First-principles data

formula  symmetry  system  theory  result
Ru-Ni-Al compound Ru2NiAl  Fm-3m  under biaxial strain of +1% in the (001) plane  optPBE-vdW  volume 13.2 Å³/atom
bismuth tantalum niobium oxide Bi2TaNbO8  P2/c  -  LC-ωPBE  theoretical band gap 8.99 eV
Pd-Pt compound PdPt4  C2/m  -  PBEsol+DMFT  largest lasting moment of a d shell in the paramagnet 0.077 μB; largest instantaneous moment of a d shell 0.769 μB; mass enhancement of the quasiparticles 1.021
scandium aluminum silicide Sc2AlSi2  Immm  -  GAM  formation energy -0.65 eV/atom
Nb-Co-Ir compound NbCo2Ir  Fm-3m  -  TM  density of states within about 0.2 eV of the Fermi level 1.558 states/eV per atom; mean Fermi velocity 2.470 10⁵ m/s; spin polarisation near the Fermi level -24.80 %; largest spin moment on one atom 1.559 μB
cobalt germanide CoGe2  I4/mcm  -  vdW-DF3-opt2  density of states within about 0.2 eV of the Fermi level 0.429 states/eV per atom
BaV2SnO6  P4/mmm  -  DFT (r2SCAN)  volume 11.8 Å³/atom
calcium aluminum antimonide CaAl2Sb  P4/mmm  lattice fixed to that of CaIn2Sb  DFT-LDA  density of states within about 0.2 eV of the Fermi level 0.486 states/eV per atom
magnesium copper hafnium telluride MgCu2HfTe4  I-42m  -  r2SCANh  theoretical band gap 1.76 eV
CdGeO6Zn3  R3m  lattice fixed to that of CdZn3SnO6  evGW0@r2SCAN  theoretical band gap 1.01 eV
Li-Mn-Au compound LiMnAu2  Fm-3m  moments aligned in the same direction  DFT (r2SCAN)  density of states within about 0.4 eV of the Fermi level 0.349 states/eV per atom; spin polarisation near the Fermi level -42.94 %; largest spin moment on one atom 4.085 μB
Co8Pt  I4/mmm  +1% uniaxial strain along [110]  DFT (PBEsol)  magnetic moment 1.50 μB/atom